Simulation summary

Within Boltzmann equation in r²SCAN, orthorhombic SrH<sub>2</sub>Cl<sub>4</sub> (space group Fdd2, #43) is found to have a mean fractional phonon linewidth at T = 300 K from r²SCAN Boltzmann transport calculations of 39.64 %.

orthorhombic SrCd<sub>2</sub>O<sub>3</sub> (space group Immm, #71) was studied in r²SCAN, where its theoretical band-gap energy equals 0.53 eV.

Y3HfAs4 (space group Cmmm) was studied in r²SCAN, where its magnetic moment equals 0.00 μB/atom.

Within HSE06, trigonal TlPd<sub>2</sub>S<sub>3</sub> (space group P-3m1, #164) is found to have a theoretical lowest direct bandgap of 1.10 eV.

orthorhombic Sb<sub>3</sub>Te (space group Cmcm, #63) was studied in rev-vdW-DF2, where its V/N equals 31.3 Å^3/atom.

monoclinic AgZnGaSe<sub>3</sub> (space group Cc, #9) was studied in r²SCAN, where its shear modulus of elasticity equals 22 GPa and its elastic modulus (E) equals 58 GPa.

ZnGaAsS (space group R3m) was studied in HSE06, where its theoretical lowest direct bandgap equals 1.98 eV and its theoretical E<sub>g</sub> (with SOC) equals 1.87 eV.

rhombohedral In<sub>2</sub>Zr<sub>5</sub>N<sub>3</sub> (space group R-3m, #166) was studied in r²SCAN, where its magnetic moment equals 0.00 μB/atom.

tetragonal ordered Li<sub>3</sub>Ta<sub>0.5</sub>Nb<sub>0.5</sub>Te<sub>4</sub> (space group P-4m2, #115) was studied in r²SCAN, where its shear modulus of elasticity equals 4 GPa and its elastic modulus (E) equals 11 GPa.

Ca2Co(SO3)3 (space group P-1) was studied in r²SCAN+U, where its crystallographic density D<sub>x</sub> equals 3.17 g/cc and its formation energy ΔE<sub>cp</sub> relative to the most competing phases equals 158 meV/atom.

Within r²SCAN+rVV10, ZnRh<sub>2</sub>O<sub>4</sub> spinel is found to have a crystallographic density D<sub>x</sub> of 7.26 g/cc, a formation energy ΔE<sub>cp</sub> relative to the most competing phases of -28 meV/atom and a cohesive energy (E<sub>coh</sub>) of 4.71 eV/atom.

Within r²SCAN+U, monoclinic Ag<sub>2</sub>CuFeO<sub>4</sub> (space group P2/m, #10) (remark: without scattering by spins) is found to have an a-axis lattice thermal conductivity κ<sub>lat</sub> at 300 K (r2SCAN+U, phonon BTE) of 17.22 W m-1 K-1, a lattice thermal conductivity along the b axis at 300 K (BTE, r2SCAN+U) of 17.19 W m-1 K-1, a r²SCAN+U Boltzmann transport lattice thermal conductivity κ<sub>lat</sub> along [001] at 300 K of 29.49 W m-1 K-1, a largest principal value of the r2SCAN+U BTE lattice thermal conductivity tensor at 300 K of 30.59 W m-1 K-1 and a r2SCAN+U BTE mean phonon thermal conductivity at 300 K neglecting phonon-isotope scattering of 21.93 W m-1 K-1.